With DFT (r2SCAN), we obtain for sulfur at the nitrogen position in GaN (gallium(III) nitride) a QTAIM charge of the S atom with the defect in the +1 charge state of -1.05 e. With DFT (r2SCAN), we obtain for sulfur at the oxygen position in cubic scandium(III) oxide a QTAIM charge of the S atom with the defect in the +6 charge state of 2.58 e, a QTAIM charge of the S atom with the defect in the +4 charge state of 1.15 e, a QTAIM charge of the S atom with the defect in the +2 charge state of -0.21 e and a QTAIM charge of the S atom with the defect in the 0 charge state of -1.22 e. Calculations on sulfur at the oxygen position in ferroelectric orthorhombic hafnium dioxide (Wyckoff 4a site, coordinated by 3 Hf and 1 O, mean neighbour distance 2.21 Å) with DFT (r2SCAN) (remark: this charge state isn't settled) yield a QTAIM charge of the S atom with the defect in the -2 charge state of -1.18 e and a QTAIM charge of the S atom with the defect in the -4 charge state of -1.20 e. With DFT (r2SCAN), we obtain for sulfur at the oxygen position in ferroelectric lithium metatantalate in R3c a QTAIM charge of the S atom with the defect in the +4 charge state of 1.15 e, a QTAIM charge of the S atom with the defect in the +2 charge state of -0.09 e and a QTAIM charge of the S atom with the defect in the 0 charge state of -1.13 e.